When AlGaN2 (#123) is calculated with PBEsol, the static dielectric constant is 30.5.